First-principles data

We ran PBEsol on the (110) facet of Nb4VMn5 in No. 123 (4.2 Å film) (remark: doubtful) and found that its magnetic moment per atom is 0.45 μ_B/atom.
When the (001) surface of CeAgSi2 in Cmcm (6.2 Å film) is calculated with HSE06, the magnetic moment per atom is 0.31 μ_B/atom.
We ran PBEsol on BaMnF6 in No. 166 and found that its magnetic moment per atom is 0.38 μ_B/atom.
When the (110) facet of Y3Co2Zn in No. 123 (7.1 Å film) is calculated with PBEsol, the magnetic moment per atom is 0.00 μ_B/atom.
When NdCoAsO in P4/nmm is calculated with r2SCAN, the magnetic moment per atom is 0.92 μ_B/atom.
When the (001) facet of HfCrP in No. 62 (3.7 Å film) is calculated with PBEsol (remark: doubtful), the magnetic moment per atom is 0.13 μ_B/atom.
We ran r2SCAN on the (110) facet of ScTi2Co3 in No. 123 (8.4 Å film) (remark: doubtful) and found that its magnetic moment per atom is 0.17 μ_B/atom.
When a (100) film of LuFe4Ge2 (about 10 Å thick, with Sn for the outermost Ge) is calculated with r2SCAN, the magnetic moment per atom is 1.23 μ_B/atom.
When the (101) facet of Fe5Pt4Pd in No. 123 (10.6 Å film) is calculated with HSE03, the magnetic moment per atom is 1.87 μ_B/atom.
When Ir2Co3PtAl2 in No. 47 is calculated with SOGGA, the magnetic moment per atom is 0.60 μ_B/atom.
We ran PBEsol on the (100) facet of Rh3Ni in No. 139 (3.7 Å film) (remark: doubtful) and found that its magnetic moment per atom is 0.38 μ_B/atom.
We ran r2SCAN on the (11-20) facet of CuCrS2 in No. 160 (6.9 Å film) and found that its magnetic moment per atom is 0.75 μ_B/atom.
We ran BEEF-vdW on the (001) facet of VNbO4 in No. 88 (12.6 Å film) and found that its magnetic moment per atom is 0.33 μ_B/atom.
When Ca2AlCrF10 in No. 2 is calculated with HSE06, the magnetic moment per atom is 0.21 μ_B/atom.
We ran r2SCAN on the (010) facet of RuNi4 in No. 71 (5.3 Å film) and found that its magnetic moment per atom is 0.81 μ_B/atom.
When KRbCoF6 in No. 216 is calculated with TM, the magnetic moment per atom is 0.11 μ_B/atom.
When the (111) facet of PuGe3 in No. 221 (4.8 Å film) is calculated with PBEsol+SOC (remark: not the ground state), the magnetic moment per atom is 1.23 μ_B/atom.
When the (110) facet of Sc4AgCu in No. 123 (9.1 Å film) is calculated with vdW-DF-cx, the magnetic moment per atom is 0.00 μ_B/atom.
We ran r2SCAN on Mn3Fe in No. 139 (remark: doubtful) and found that its magnetic moment per atom is 0.08 μ_B/atom.
When MnRh2Al in Fm-3m is calculated with HISS, the magnetic moment per atom is 1.21 μ_B/atom.
We ran HSE06 on the (001) facet of Co2Pt2Ni5 in No. 12 (10.8 Å film) and found that its magnetic moment per atom is 1.07 μ_B/atom.
We ran PBEsol on the (100) surface of Cr2As in P4/nmm (7.0 Å film) and found that its magnetic moment per atom is 0.79 μ_B/atom.
When TiVCoAl in No. 216 is calculated with PBEsol+SOC, the magnetic moment per atom is 0.75 μ_B/atom.
When the (001) surface of Mn3Si in Pmmn (4.2 Å film) is calculated with PBEsol (remark: doubtful: the cells may differ in a second way, such as a distortion that only some of them made, so their differences needn't come from the stated change), the magnetic moment per atom is 0.12 μ_B/atom.
We ran r2SCAN on the (10-10) surface of W2Fe3P in P63/mmc (12.3 Å film) and found that its magnetic moment per atom is 1.20 μ_B/atom.
When a two-dimensional (2D) nanosheet of HfZrV2Se8 in No. 12 (1 layer) is calculated with LDA, the magnetic moment per atom is 0.18 μ_B/atom.
When the (110) facet of Tl2RuCl2Br4 in No. 12 (22.6 Å film) is calculated with HSE06, the magnetic moment per atom is 0.22 μ_B/atom.
We ran PBEsol on the (11-20) surface of PbMn2Cl6 in P-31m (6.4 Å film) and found that its magnetic moment per atom is 1.11 μ_B/atom.
When MnRhCoSi in No. 216 is calculated with HSE06, the magnetic moment per atom is 1.27 μ_B/atom.
We ran HSE06 on the (100) facet of CuFeSb in No. 129 (5.8 Å film) and found that its magnetic moment per atom is 1.07 μ_B/atom.
When a (100)-cut slab of Fe2RhAu (about 8 Å thick ({110} on the underlying tetragonal axes)) is calculated with vdW-DF-C09, the magnetic moment per atom is 1.70 μ_B/atom.
When the (110) facet of Co5Pt4Ni4 in No. 87 (13.0 Å film) is calculated with r2SCAN, the magnetic moment per atom is 1.13 μ_B/atom.